Computed values

Task: estimate the vdW-DF-cx result for ZrNi5As in P4/mmm.
Answer: D(E) averaged from about 0.4 eV below to about 0.4 eV above E<sub>F</sub> 0.435 states/eV per atom

Q: What does DFT-PBEsol give for the neutral point defect B<sub>i</sub> in yttrium copper silicide YCuSi in Pmmm, orthorhombic (supercell of 24 atoms)?
A: The D(E) averaged from about 0.4 eV below to about 0.4 eV above E<sub>F</sub> is 0.488 states/eV per atom.

Q: What does DFT (LDA) give for A15 Zr3Au in Pm-3n?
A: The D(E) averaged from about 0.4 eV below to about 0.4 eV above E<sub>F</sub> is 1.064 states/eV per atom.

Task: estimate the DFT-PBEsol result for the neutral point defect Ir<sub>i</sub> in Sr-Ir-In-Ga compound SrIrIn<sub>2</sub>Ga<sub>2</sub> in Pmma, orthorhombic (supercell of 24 atoms).
Answer: D(E) averaged from about 0.4 eV below to about 0.4 eV above E<sub>F</sub> 0.217 states/eV per atom

Q: What does AM05 give for SnGe8C in Cm?
A: The D(E) averaged from about 0.4 eV below to about 0.4 eV above E<sub>F</sub> is 0.129 states/eV per atom.

Task: estimate the DFT-r2SCAN result for the point defect Hg<sub>In</sub> in MgLa<sub>3</sub>Pt<sub>2</sub>AuIn<sub>2</sub> in Amm2, orthorhombic (substituted fraction x = 1/8).
Answer: D(E) averaged from about 0.4 eV below to about 0.4 eV above E<sub>F</sub> 0.611 states/eV per atom

Q: What does HSEsol give for the neutral point defect V<sub>Hf</sub> in hafnium zirconium nitride HfZr<sub>3</sub>N in Pm-3m, cubic (supercell of 40 atoms)?
A: The D(E) averaged from about 0.4 eV below to about 0.4 eV above E<sub>F</sub> is 0.645 states/eV per atom.

Q: What does DFT-PBEsol give for Co5CuAl6 in Cmmm?
A: The D(E) averaged from about 0.4 eV below to about 0.4 eV above E<sub>F</sub> is 0.545 states/eV per atom, the spin polarization P close to the Fermi level is 6.19 %, the G<sub>Hill</sub> is 78.60 GPa, the Young's modulus E in the Hill approximation is 205.6 GPa, the maximum local spin moment is 0.221 μ_B and the Poisson's ratio (Voigt–Reuss–Hill average) is 0.308.

Task: estimate the optB88-vdW result for the neutral point defect V<sub>Ir</sub> in Sr-Mg-Ir compound SrMg<sub>8</sub>Ir<sub>4</sub> in I4/mmm, tetragonal (supercell of 52 atoms) (remark: doubtful: the cell's symmetry or starting geometry may have kept it from a lower structure).
Answer: D(E) averaged from about 0.4 eV below to about 0.4 eV above E<sub>F</sub> 0.648 states/eV per atom

Q: What does r2SCAN+SOC give for the neutral point defect V<sub>Pd</sub> (site 3 of 7) in Pd-Cu-Bi compound Pd<sub>14</sub>CuBi in Amm2, orthorhombic (supercell of 32 atoms)?
A: The D(E) averaged from about 0.4 eV below to about 0.4 eV above E<sub>F</sub> is 1.248 states/eV per atom.

Q: What does DFT-r2SCAN give for the neutral point defect H<sub>i</sub> in vanadium nickel oxide V<sub>3</sub>NiO<sub>8</sub> in C2, monoclinic (supercell of 24 atoms)?
A: The D(E) averaged from about 0.4 eV below to about 0.4 eV above E<sub>F</sub> is 0.295 states/eV per atom, the spin polarization P close to the Fermi level is 0.03 %, the total spin moment m<sub>s</sub> of the cell is 4.912 μ_B and the maximum local spin moment is 1.447 μ_B.

Task: estimate the DFT-HSE06 result for a neutral C vacancy in Ta3V2CN4 in P-6m2 (40-atom cell).
Answer: D(E) averaged from about 0.4 eV below to about 0.4 eV above E<sub>F</sub> 0.226 states/eV per atom

Q: What does HSEsol give for Ga12Al6ON14As3 in P31m?
A: The D(E) averaged from about 0.4 eV below to about 0.4 eV above E<sub>F</sub> is 0.116 states/eV per atom.

Task: estimate the r2SCAN+SOC result for the point defect Ge<sub>Sb</sub> (next to 3 Ag) in barium silver gold antimonide Ba<sub>2</sub>AgAuSb<sub>2</sub> in P-6m2, hexagonal (substituted fraction x = 1/8).
Answer: D(E) averaged from about 0.4 eV below to about 0.4 eV above E<sub>F</sub> 0.226 states/eV per atom

Task: estimate the TM result for the point defect Re<sub>Zr</sub> in rock salt zirconium nitride (substituted fraction x = 1/16).
Answer: D(E) averaged from about 0.4 eV below to about 0.4 eV above E<sub>F</sub> 0.349 states/eV per atom

Q: What does DFT-r2SCAN give for Cs<sub>2</sub>VCl<sub>4</sub>Br<sub>2</sub> in I4/mmm, tetragonal (remark: doubtful: the run may have ended in a false, metastable or unconverged electronic or spin state)?
A: The D(E) averaged from about 0.4 eV below to about 0.4 eV above E<sub>F</sub> is 0.333 states/eV per atom, the spin polarization P close to the Fermi level is 98.66 % and the maximum local spin moment is 1.079 μ_B.

Task: estimate the DFT-r2SCAN result for the Ta-Mo-W-Co compound Ta<sub>6</sub>Mo<sub>3</sub>W<sub>2</sub>Co in Immm, orthorhombic.
Answer: D(E) averaged from about 0.4 eV below to about 0.4 eV above E<sub>F</sub> 0.604 states/eV per atom, G<sub>Hill</sub> 101.1 GPa, Young's modulus E in the Hill approximation 266.5 GPa, E<sub>mix</sub> (ref. Ta<sub>6</sub>Mo<sub>5</sub>Co and Ta<sub>6</sub>W<sub>5</sub>Co, both Immm) 5.397 meV atom⁻¹, Poisson's ratio (Voigt–Reuss–Hill average) 0.318 and aggregate compressional wave velocity V<sub>P</sub> 4.977 km/s

Q: What does r2SCAN+rVV10 give for a neutral In vacancy (5-fold site) in Ba4SrIn6 in P-6m2 (33-atom cell)?
A: The D(E) averaged from about 0.4 eV below to about 0.4 eV above E<sub>F</sub> is 0.577 states/eV per atom.

Q: What does r2SCAN+D3(BJ) give for the point defect Ge<sub>Ta</sub> (13-fold site) in tantalum selenide Ta<sub>2</sub>Se in P4/nmm, tetragonal (6.25% Ge doping)?
A: The D(E) averaged from about 0.4 eV below to about 0.4 eV above E<sub>F</sub> is 0.459 states/eV per atom.

Q: What does DFT-PBEsol give for the point defect Zr<sub>Y</sub> (site 2 of 2) in yttrium tin telluride Y<sub>3</sub>SnTe<sub>2</sub> in C2/m, monoclinic (substituted fraction x = 1/15)?
A: The D(E) averaged from about 0.4 eV below to about 0.4 eV above E<sub>F</sub> is 0.384 states/eV per atom.

Task: estimate the DFT-r2SCAN result for the neutral point defect N<sub>i</sub> in Ti<sub>4</sub>SiN<sub>2</sub> in Cmcm, orthorhombic (supercell of 42 atoms).
Answer: D(E) averaged from about 0.4 eV below to about 0.4 eV above E<sub>F</sub> 0.469 states/eV per atom

Q: What does HISS give for a neutral C interstitial in Ti5Ru6Al in Immm (24-atom cell) (remark: doubtful: the average over energy may be far from the value at the Fermi level itself, and can even change the other way)?
A: The D(E) averaged from about 0.4 eV below to about 0.4 eV above E<sub>F</sub> is 0.179 states/eV per atom.

Q: What does vdW-DF3-opt2 give for the point defect Zn<sub>Al</sub> (site 1 of 2) in scandium aluminum oxide Sc<sub>9</sub>Al<sub>3</sub>O<sub>2</sub> in P-3m1, trigonal (substituted fraction x = 1/6)?
A: The D(E) averaged from about 0.4 eV below to about 0.4 eV above E<sub>F</sub> is 0.851 states/eV per atom.

Q: What does DFT-PBEsol give for the point defect W<sub>Ti</sub> in L12 TiPt<sub>3</sub> in Pm-3m, cubic (substituted fraction x = 1/8) (remark: doubtful)?
A: The D(E) averaged from about 0.4 eV below to about 0.4 eV above E<sub>F</sub> is 0.933 states/eV per atom.

Task: estimate the DFT-PBEsol result for the point defect Fe<sub>Mo</sub> in Mo-Ir compound MoIr<sub>3</sub> in P6<sub>3</sub>/mmc, hexagonal (substituted fraction x = 1/6).
Answer: D(E) averaged from about 0.4 eV below to about 0.4 eV above E<sub>F</sub> 0.599 states/eV per atom, spin polarization P close to the Fermi level 3.00 %, total spin moment m<sub>s</sub> of the cell 4.162 μ_B and maximum local spin moment 3.005 μ_B

Task: estimate the DFT (LDA) result for the neutral point defect V<sub>As</sub> (site 2 of 2) in Al<sub>4</sub>NAs<sub>3</sub> in C2, monoclinic (supercell of 48 atoms).
Answer: D(E) averaged from about 0.4 eV below to about 0.4 eV above E<sub>F</sub> 0.164 states/eV per atom

Task: estimate the DFT-PBEsol result for the yttrium gallium antimonide Y<sub>10</sub>Ga<sub>3</sub>Sb<sub>3</sub> in P-62m, hexagonal.
Answer: D(E) averaged from about 0.4 eV below to about 0.4 eV above E<sub>F</sub> 0.818 states/eV per atom

Q: What does MS1 give for the neutral point defect H<sub>i</sub> in Be-W compound Be<sub>12</sub>W in I4/mmm, tetragonal (supercell of 52 atoms)?
A: The D(E) averaged from about 0.4 eV below to about 0.4 eV above E<sub>F</sub> is 0.159 states/eV per atom.

Q: What does DFT-PBEsol give for the Ca-Ir-Sn compound CaIrSn in P31m, trigonal?
A: The D(E) averaged from about 0.4 eV below to about 0.4 eV above E<sub>F</sub> is 0.503 states/eV per atom.

Q: What does DFT-r2SCAN give for VPt2Se4Te2 in C2/m?
A: The D(E) averaged from about 0.4 eV below to about 0.4 eV above E<sub>F</sub> is 0.380 states/eV per atom, the spin polarization P close to the Fermi level is 35.57 % and the maximum local spin moment is 1.777 μ_B.

Task: estimate the DFT-HSE06 result for the neutral point defect Y<sub>In</sub> in Y-Sc-In-Al compound YScInAl in P4mm, tetragonal (supercell of 32 atoms).
Answer: D(E) averaged from about 0.4 eV below to about 0.4 eV above E<sub>F</sub> 0.550 states/eV per atom

Task: estimate the r2SCAN+rVV10 result for a neutral Ti vacancy (14-fold site) in Ti6NiAl2 in P-62m (27-atom cell).
Answer: D(E) averaged from about 0.4 eV below to about 0.4 eV above E<sub>F</sub> 1.073 states/eV per atom